Computed values

MeOH adsorbed on Si(100)-(2×1), with one OH and one H on each dimer, and every OH on the same side of the row, molecularly adsorbed at 0.85 per nm² / CCSD(T)-corrected RPA+rSE//r²SCAN+rVV10 (remark: not checked against measurements) / adsorption energy (negative if bound): -0.70 eV
YAl₃N₄ (Cm, No. 8), point defect Ni_Y, ordered alloy, at the chemical-potential limit that minimizes the defect formation energy, μ_Ni = 0 eV and μ_Y = -2.89 eV referenced to the elements / r²SCAN with HSE06 band edges (remark: the host itself is unstable; the chemical potentials are unsure; not checked against measurements) / formation energy E_f of the defect with charge +3 for a Fermi level at the top of the valence band: -1.07 eV / formation energy E_f of the defect with charge +2 for a Fermi level at the top of the valence band: -0.86 eV / formation energy E_f of the defect with charge +1 for a Fermi level at the top of the valence band: -0.60 eV / formation energy E_f of the defect with charge 0 for a Fermi level at the top of the valence band: 0.36 eV / formation energy E_f of the defect with charge -1 for a Fermi level at the top of the valence band: 2.61 eV / formation energy E_f of the defect with charge -2 for a Fermi level at the top of the valence band: 6.49 eV
HfRhGe (P-62m, No. 189), r2SCAN-optimized geometry / r²SCAN + Boltzmann transport with a constant mean free path (remark: not checked against measurements) / three-axis-averaged transverse orbital Δρ/ρ(0) at Bℓ = 100 T nm (ℓ the mean free path): 1.4 % / three-axis-averaged transverse orbital Δρ/ρ(0) at Bℓ = 1000 T nm (ℓ the mean free path): 53 % / orbital Δρ/ρ (B ∥ I, three-axis average, Bℓ = 100 T nm): 0.68 % / orbital Δρ/ρ (B ∥ I, three-axis average, Bℓ = 1000 T nm): 17 %
adlayer of atomic Si on Si-terminated PtSi(011) (axes b < a < c), slab area 1.58 × 10⁻¹⁴ cm² per cell / r²SCAN+rVV10//rev-vdW-DF2 (remark: not checked against measurements; at best metastable in rev-vdW-DF2; lies above a mixture of thinner and denser layers in rev-vdW-DF2) / average formation energy per adsorbed species at 15.2 per square nanometre, relative to SiH₄ and H₂ in the gas phase: -0.02 eV
formation of dmap* and SiCl₃* from SiCl₃OCH(CH₂N(CH₃)₂)(CH₃)* on the NiSi(111) surface terminated by Ni and Si, dmap: 1-dimethylamino-2-propoxide / harmonic transition-state theory on r²SCAN+rVV10//rev-vdW-DF2 (remark: the same calculation in rev-vdW-DF2 missed its lab check on barriers; it probably has a faster way to split; only an estimate, as no saddle converged) / log10 of the rate constant of the forward reaction in s⁻¹ at 200 °C: -1.6 / log10 of the rate constant of the forward reaction in s⁻¹ at 300 °C: 0.8 / log10 of the rate constant of the forward reaction in s⁻¹ at 400 °C: 2.5 / log10 of the reverse reaction rate per site in s⁻¹ at unit coverages and 300 °C: -7.1 / log10 of the reaction probability per gas-surface collision at 300 °C: -4.1
the gas-phase reaction SiBr3Cl → SiBr3 + Cl / a collision-limit estimate on r²SCAN-D4//PBE0-D3(BJ) with Lindemann falloff (remark: not checked against measurements) / log k upper limit (base 10, k in s⁻¹) at 300 °C and 100 Pa N₂: -21.8
β-gallium oxide, point defect Mnᵢ, at the global minimum of its migration energy profile / r²SCAN (remark: a rival form or path lies close; the supercell may bias an open shell's anisotropy; not checked against measurements) / lowest eigenvalue of the elastic dipole tensor in charge state +2, with the Fermi level at the VBM (positive for lattice expansion): 11.6 eV / intermediate principal double-force moment of the defect (elastic dipole, positive = expansive), charge +2, Fermi level at the top of the valence band: 19.3 eV / highest elastic dipole principal value for the defect with charge +2, Fermi level at the top of the valence band (expansion positive): 27.4 eV
Σ9 (114)[1-10] symmetric tilt grain boundary in bcc Ta / r²SCAN (remark: may include another fault beside the boundary; may depend on the cell's size) / nearest-neighbor Ta-Ta distance (shortest): 2.65 Å
adsorbate-free β-Si₃N₄(0001), surface N atom (bonded to N and 2 Si; 0.1 Å below the adsorbate-free surface's top heavy atom) beside reacted O3 (split into O (on Si) and O2 (on N and Si)), surface coverage 0.67 nm⁻² / r²SCAN+rVV10 (remark: the surface is metastable, as it has a lower form; other products may be lower) / N-N bond distance: 1.27 Å / shortest N–Si bond length: 1.85 Å / longest N–Si bond length: 2.18 Å
clean Ru(0001) surface, HfCl4 adsorbed on a full inhibitor layer of methanethiol (bound by MeSH → CH3S* + ½ H2; 6.3 per nm²), less one molecule per cell,, 1.57 nm² of surface per supercell / r²SCAN+rVV10 / shortest Cl–Ru distance between the molecule and the surface (Cl in the molecule, Ru in the surface): 2.51 Å / d_min(Hf_molecule–S_inhibitor): 2.65 Å / Δz of the precursor's Hf from the undisturbed layer's top heavy atom, positive above it: 0.2 Å / Bader net charge of the adsorbate: -0.23 e
single Mo adatom on W(110) with Cu in a quarter of its top layer / r²SCAN+rVV10 (remark: the added element's arrangement is assumed) / energy change upon incorporation by exchange with a surface atom: -1.478 eV
single HCl molecule on a suspended graphene membrane with one hydrogen-passivated pore (ten atoms of two fused rings removed, 8 edge sites, one H per site), saddle-point configuration for penetration / r²SCAN+rVV10 (remark: within the noise) / 5th largest harmonic eigenfrequency of the guest with the host lattice fixed: 89 1/cm / imag. freq. along the path (fixed sheet): 67 1/cm
a free-standing (010) film of 6 cation layers cut from polar orthorhombic (Pca21) HfO2, polar axis c, with 1 × (O replaced by 2 Cl) on each face per 26 Å² cell / r²SCAN+rVV10 (remark: not checked against measurements) / effective coordination number in cation layer 1 from the surface, averaged over both faces: 6.3 / effective coordination number in cation layer 2 from the surface, averaged over both faces: 6.8 / effective coordination number in cation layer 3 from the surface, averaged over both faces: 6.8
bare Mo(110), surface Mo atom (bonded to 10 Mo, and to I of the adsorbate; level with the adsorbate-free surface's top heavy atom; one of 6 alike) beside reacted SiH2I2 (split into Si (on Mo), 2 × H (on Mo) and 2 × I (on Mo)), coverage 0.89 per nm² / r²SCAN+rVV10 (remark: other products may be lower) / smallest bonded Mo–Mo distance: 2.64 Å / longest Mo–Mo bond: 3.15 Å / Mo–I bond length to the adsorbate: 2.83 Å
iridium (Ir) (Fm-3m, No. 225), vacancy-mediated jump of one W solute atom into an adjacent vacant Ir site, jump distance 2.72 Å, fractional displacement (0, 0.5, 0.5) / GGA-PBEsol (remark: not checked against measurements) / migration barrier: 3.16 eV
Pca2₁ ZrO₂ with 3.12% Ce on the cation sites, fully relaxed, one Zr₃₁CeO₆₄ SQS, uniform switching through the tetragonal P4_2/nmc structure / r²SCAN+rVV10 / mean anion travel with respect to the cation sublattice: 0.567 Å / anion effective charge Z_eff averaged over its displacement: -1.97 e
amorphous In-Ga-Zn oxide (In:Ga:Zn = 3:1:1), O atom (neighbours In at 2.01 Å (which has 5 O), In at 2.08 Å (6 O), In at 2.16 Å (5 O); 2.69 Å from the defect) at an O vacancy (charge +2; the missing O was bonded to 2 In and 2 Zn; nearest metals Zn at 2.2 Å, In at 2.4 Å, In at 2.5 Å, Zn at 2.7 Å and Ga at 3.4 Å) / r²SCAN (remark: not checked against measurements; a learned potential made the glass; without the cell's charged background, about 0.2 eV higher per unit of positive charge; with the core hole its sign may differ) / O 1s binding energy shift without final-state effects, relative to the O average in the defect-free film: -0.22 eV / initial-state O 1s core-level shift (CLS) from the same atom's binding energy in the pristine structure: 0.61 eV
amorphous InGaZnO4, O atom (bonded to 3 In and 1 Ga; 3.86 Å from the defect) at an O vacancy (charge +2; the missing O was bonded to 1 In and 3 Zn; nearest metals Zn at 2.0 Å, In at 2.2 Å, Zn at 2.4 Å, Zn at 2.7 Å and Zn at 3.3 Å) / HSE06 on r²SCAN geometries (remark: such values missed their lab check; a learned potential made the glass; includes a lasting rearrangement of the glass) / ¹⁷O C_Q: 2.01 MHz
Li₄RhH₄ (I4/m, No. 87), r2SCAN-optimized geometry / LAK + Boltzmann transport with a constant mean free path (remark: not checked against measurements) / three-axis-averaged transverse orbital Δρ/ρ(0) at Bℓ = 100 T nm (ℓ the mean free path): 0.25 % / three-axis-averaged transverse orbital Δρ/ρ(0) at Bℓ = 1000 T nm (ℓ the mean free path): 11 % / orbital Δρ/ρ (B ∥ I, three-axis average, Bℓ = 100 T nm): 0.14 % / orbital Δρ/ρ (B ∥ I, three-axis average, Bℓ = 1000 T nm): 6.0 %
loss of one Cl atom from adsorbed CH₃Cl to the surface, forming CH₃* and Cl*, on Si-terminated MoSi₂(112) in the tetragonal phase / rev-vdW-DF2 (remark: not checked against measurements) / reaction energy at infinite separation of the adsorbed species: -2.36 eV
amorphous In-Ga-Zn oxide (In:Ga:Zn = 1:1:4), O atom (neighbours Zn at 1.94 Å (which has 4 O), In at 2.07 Å (5 O), In at 2.11 Å (5 O); 2.54 Å from the defect) at interstitial H (charge -1; as H on metal; nearest metals Ga at 1.6 Å, In at 2.2 Å, Zn at 2.5 Å, In at 3.4 Å and Ga at 3.5 Å) / LAK on r²SCAN geometries (remark: such values missed their lab check; a learned potential made the glass; usually not the lowest form at this charge; includes a lasting rearrangement of the glass) / ¹⁷O C_Q: 3.50 MHz / electric field gradient asymmetry parameter: 0.67
phosphosilicate glass (PSG) with P:Si = 1:8 (Si₃₂P₄O₇₄ model), one H2 molecule, lowest-energy solute site in one amorphous cell, centred 3.06 Å from the nearest atom of the solute-free host, minimum solute–host separation r(H–O) = 2.70 Å / r²SCAN+rVV10 (remark: not checked against measurements; the glass is a bond-switching model) / E(host + dissolved gas) − E(host) − E(free gas): -0.13 eV / ZPE term in the dissolution energy: 0.06 eV
amorphous Ta2O5 with 4.7 OH per nm², reaction AcOH → OAc* + H* (by O-H scission; AcOH = acetic acid), 1.27 nm² cell, gas at 10 Pa / transition-state theory on ωB97M-V//r²SCAN+rVV10 (remark: r2SCAN+rVV10 missed its lab check on sticking probabilities; one patch of a glass that a learned potential made; the slab has a lower form; with estimated vibrations) / log10 k_fwd (k_fwd in s⁻¹, adsorbed reactant) at 250 °C: 8.4
non-crystalline In-Zn oxide of metal composition In:Zn = 1:3, O atom (bonded to 1 In and 2 Zn; 2.80 Å from the defect) at interstitial H (charge -1; as H on metal; nearest metals Zn at 1.8 Å, Zn at 1.9 Å, In at 2.1 Å, Zn at 2.9 Å and Zn at 3.0 Å) / r²SCAN (remark: not checked against measurements; a learned potential made the glass; usually not the lowest form at this charge; without the cell's charged background, about 0.2 eV higher per unit of positive charge; with the core hole its sign may differ) / O 1s binding energy shift without final-state effects, relative to the O average in the defect-free film: -0.69 eV / initial-state O 1s core-level shift (CLS) from the same atom's binding energy in the pristine structure: -0.15 eV